Computed values

In5Sb2PS3 (space group Pmm2) by WC (remark: doubtful: it includes the strain energy of another functional's geometry) => energy of formation -0.2 eV/atom
(110) Ag1 Cu5 Ni2 surface (space group Pmm2, orthorhombic), 10.4 Å slab by DFT (r2SCAN) => surface energy 1.5 J/m2
C1 Pb1 Y3 (space group Pm-3m, cubic) by DFT (PBEsol) => Poisson's ratio (Hill average) 0.198, longitudinal speed of sound in a polycrystal 4.908 km/s, transverse speed of sound in a polycrystal 3.013 km/s, elastic Debye temperature 348.6 K
F4 Rb2 V1 (space group I4/mmm, tetragonal) by WC => computed widest gap near the Fermi level 1.040 eV, computed gap between filled and empty levels 1.040 eV
(110) Ir1 Pt1 W2 surface (space group P4/mmm, tetragonal), 7.7 Å slab by hybrid DFT (HSE06) (remark: doubtful: it includes the strain energy of another functional's geometry) => surface energy 3.3 J/m2
Al1 As4 In5 P2 (space group P3m1, trigonal) by DFT (PBEsol) => elastic constant C33 119.6 GPa, elastic constant C44 23.68 GPa, Poisson's ratio (Hill average) 0.297, Vickers hardness (empirical estimate) 4.293 GPa
Sc3Zr (space group P4/mmm), (110) surface, 4.5 Å film by DFT (PBEsol) => surface energy 1.2 J/m2
Al1 Ga2 Nb4 O16 Sc1 (space group P1, triclinic) by DFT (r2SCAN) => mean electron mass 1.99 m_e
(100) Cu1 Fe1 Pd2 surface (space group I4/mmm, tetragonal), 7.8 Å slab by HISS (remark: doubtful: the cells may be in different spin or electronic states, so their differences needn't come from the stated change) => density of states within about 0.2 eV of the Fermi level 0.198 states/eV per atom, spin polarisation near the Fermi level 5.70 %, largest spin moment on one atom 3.695 μB
B2 O9 S2, neutral point defect V_O (site 5 of 5) in a sheet, 52-atom host supercell, chemical potentials taken from the elemental phases by DFT (r2SCAN) (remark: doubtful: it includes the strain energy of another functional's geometry) => defect formation energy 1.9 eV
(11-20) P4 Sn3 surface (space group R-3m, rhombohedral), 10.2 Å slab by DFT (PBEsol) => density of states within about 0.2 eV of the Fermi level 0.323 states/eV per atom
CsGeSbBr6 (space group P312) by PET-MAD-S 1.6 (machine-learned potential) => shear modulus (Hill average) 5.16 GPa, Young's modulus (Hill average) 13.95 GPa, elastic constant C11 21.81 GPa, elastic constant C12 12.57 GPa, elastic constant C13 12.57 GPa, elastic constant C33 22.27 GPa
O8 W3 (space group P2/c, monoclinic), point defect Ta_W (site 1 of 2), doped with 16.7% tantalum by MS0 (remark: doubtful: the average over energy may be far from the value at the Fermi level itself, and can even change the other way) => density of states within about 0.4 eV of the Fermi level 0.344 states/eV per atom
Cl6 Na1 Rb2 Rh1 (space group P-3m1, trigonal) by DFT (PBEsol) (remark: doubtful) => mean electron mass 1.37 m_e
Se2 Ta5 (space group I4/mmm, tetragonal), sheet, 2-layer slab by rev-vdW-DF2 => density of states within about 0.2 eV of the Fermi level 0.674 states/eV per atom
Ir4 P3 Sb1 Sc1 Ta2 Y1 (space group Pm, monoclinic) by DFT (r2SCAN) => volume 19 Å³/atom
Hf1 Mo1 N4 Zr2 (space group P3m1, trigonal), point defect C_N (next to 3 Hf and 3 Mo), substitution level 1/16 by PET-MAD-S 1.6 (machine-learned potential) => substitution energy 0.9 eV
CaTi2O4 (space group Cmcm), Cr substituting for Ca, 1 in 6 by HSE12 => net spin moment of the cell 4 μB, largest spin moment on one atom 3.210 μB
Bi2 Ca1 O6 Zr1 (space group R3, rhombohedral), point defect Sn_Bi (site 2 of 2), substitution level 1/8 by SOGGA => net spin moment of the cell 0.998 μB, largest spin moment on one atom 0.323 μB
Li2 Rb2 S1 Te3 Zn2 (space group C2, monoclinic) by DFT (PBEsol) (remark: doubtful: it relaxed to a cell whose proportions differ from the given one's by over 8%) => energy of formation -0.9 eV/atom
Al2 Zn13 (space group R-3m, rhombohedral), neutral point defect Al_i, supercell size: 30 atoms by DFT (PBEsol) => density of states within about 0.4 eV of the Fermi level 0.244 states/eV per atom
karelianite (vanadium trioxide) by DFT (PBEsol) => density of states within about 0.4 eV of the Fermi level 0.513 states/eV per atom, spin polarisation near the Fermi level 23.08 %, largest spin moment on one atom 0.870 μB; vs experimental value: ordered moment 1.2 μB (for V)
Al1 Ga3 Sb4 (space group C2221, orthorhombic), point defect Sn_Sb (next to 4 Ga), substitution level 1/16 by r2SCAN+SOC (remark: doubtful: it includes the strain energy of another functional's geometry) => substitution energy 0.7 eV
MoSi2-type Au2Al, point defect Pd_Al, substitution level 1/9 by DFT (PBEsol) => substitution energy 0.8 eV
NaAg2Cl3 (space group I4/mmm), (100) surface, 5.8 Å film by DFT (r2SCAN) => electron affinity 3.5 eV
Al1 Pu3 (space group P4mm, tetragonal) by DFT (PBEsol) => density of states within about 0.4 eV of the Fermi level 2.461 states/eV per atom, largest spin moment on one atom 3.553 μB
Co1 Ni1 P4 W2 (space group P-3m1, trigonal) by PET-OMat-S (machine-learned potential) => energy of formation -0.5 eV/atom
Hf1 N4 Ti4 (space group I4/m, tetragonal), point defect Bi_Ti, substitution level 1/16 by DFT (r2SCAN) => substitution energy 8.3 eV
Co1 Cu2 (space group P-6m2, hexagonal) by EAM (force field) => elastic constant C44 41.14 GPa, Poisson's ratio (Hill average) 0.325, longitudinal speed of sound in a polycrystal 4.902 km/s, transverse speed of sound in a polycrystal 2.495 km/s, elastic Debye temperature 367.0 K
Ga4 Ge3 Sr2 Zn1 (space group P-4m2, tetragonal) by DFT (PBEsol) => density of states within about 0.4 eV of the Fermi level 0.287 states/eV per atom
Al3 In1 La4 Zn4 (space group Pm, monoclinic) by WC => density of states within about 0.4 eV of the Fermi level 0.620 states/eV per atom
(001) Ge2 Mo1 Si4 Ti2 surface (space group C222, orthorhombic), 19.6 Å slab by hybrid DFT (HSE06) => density of states within about 0.2 eV of the Fermi level 0.438 states/eV per atom